r²SCAN+rVV10//rev-vdW-DF2 gives the reaction HCOOH* → HCO* + OH* on Ru(0001) precovered with 1.9 (EtCp) per nm² (1.59 nm² cell) (remark: the same calculation in rev-vdW-DF2 missed its lab check on clean surfaces' barriers; an adsorbed state may be short-lived) an E$_{a}$,rev (from separately adsorbed products) of 0.71 eV.
rev-vdW-DF2//PBE0-D3(BJ) predicts that the gas-phase reaction CH3NNH → CH3 + NHN has a molar reaction enthalpy at 298 K of 217.2 kJ mol⁻¹.
binary-encounter-Bethe (BEB) theory on Hartree-Fock orbitals with an ωB97M-V threshold gives gaseous GeMe2Cl2 (name: dichlorodimethylgermane) (remark: not checked against measurements) a maximum total EI cross section of 14.8 Å² and an electron energy at the peak of the ionisation cross section of 70 eV.
r²SCAN+rVV10 gives Ge-doped monoclinic Hf$_{0.5}$Zr$_{0.5}$O$_{2}$ (P21/c) with 3.12% of cation sites substituted (fully relaxed, single Zr$_{16}$Hf$_{15}$GeO$_{64}$ SQS) (remark: not checked against measurements) an energy relative to the polar orthorhombic Pca2_1 phase of -35.4 meV per formula unit.
DFT (PBEsol) gives perovskite (SrHfO$_{3}$)_8 containing 1 Sr-site La and 1 O-site N (lowest-energy configuration found, zero stress, space group Pm, pseudocubic axes with a ≤ b ≤ c) (remark: not checked against measurements) an a-axis length of 4.068 angstrom, a unit-cell edge length b of 4.070 angstrom, a unit cell parameter c of 4.082 angstrom, a volume per f.u. of 67.59 Å^3, an average bond angle at the anions bridging octahedra of 155.4 degrees and a maximum lattice angle deviation from 90° of 0.5 degrees.
a collision-limit estimate on ωB97M(2)//PBE0-D3(BJ) predicts that the gas-phase reaction W(CO)5(CNMe) → W(CO)4(CNMe) + CO (CNMe: methyl isocyanide) (remark: not checked against measurements) has an upper-bound log10 k(p→∞) at 200 °C, with k in s⁻¹ of -1.9, an upper-bound log10 k(p→∞) at 300 °C, with k in s⁻¹ of 1.9 and an upper-bound log10 k(p→∞) at 400 °C, with k in s⁻¹ of 4.5.
r2SCAN meta-GGA gives the H–Ga complex ($\mathrm{H_{i}}$–$\mathrm{Ga_{Al}}$) in sapphire (alumina) (charge +1, C1 symmetry, local vibrational mode: the highest of 3, mainly a stretch of O-H) (remark: rough, as the stretch pulls hard on its neighbours) a harmonic vibrational frequency of 3191 cm-1, a wavenumber ν̃ in the harmonic approximation for ²H on the defect's H site of 2323 cm-1 and a harmonic vibrational frequency with ¹⁸O substituted for ¹⁶O at an O site 0.99 Å from the defect H atom of 3181 cm-1.
PBE0-D3(BJ) gives the gas-phase reaction SiCl2(py) → SiCl2 + pyridine (py: pyridine) (remark: not checked against measurements) a bond dissociation energy at 298 K (as an enthalpy) of 108.3 kJ mol⁻¹ and a reaction entropy ΔS$_{r}$ (298 K, 1 bar) of 164 J/(mol K).
rev-vdW-DF2 on r²SCAN+rVV10 geometries predicts that Mo adatom on free-standing graphene with a H-passivated six-atom pore (one ring missing), one H on each of the 6 rim atoms (remark: the same calculation in r2SCAN+rVV10 missed its lab check) has a relative energy of the permeation transition state (reference: isolated atom) of 1.50 eV and a ΔE$_{TS}$ for passing through the sheet (ref. adatom on pristine sheet) of 1.85 eV.
RPBE//rev-vdW-DF2 gives an overlayer of CH on Si-terminated Mo$_{5}$Si$_{3}$(110) (A = 1.01 nm²) (remark: not checked against measurements; at best metastable in rev-vdW-DF2) an E$_{form}$ per adsorbate (mean, 9.9 nm⁻², reference states CH$_{4}$(g), H$_{2}$(g)) of 1.76 eV and an E$_{form}$ per adsorbate (mean, 11.9 nm⁻², reference states CH$_{4}$(g), H$_{2}$(g)) of 2.00 eV.
PBEsol on HSE06 geometries gives the mean line of the regular O atoms inside the amorphous InGaZnO4 in a stack of all-amorphous SiO$_{2}$-on-InGaZnO$_{4}$ stack (remark: one small model of the interface) a standard deviation of the site-resolved initial-state O 1s XPS shifts of 0.29 eV.
HSE06 hybrid DFT gives Cu replacing Hf in HZO (Pc, #7) (polar orthorhombic phase, Hf and Zr in alternate (001) planes, charge -1, spin 1, about C1 symmetry, nucleus: O with 2 Zr at 2.07 to 2.17 Å and 1 Hf at 2.15 Å, 2.44 Å from the atom with the most spin) an atomic p spin population ρ$_{p}$ (PAW sphere) of 0.037 electrons.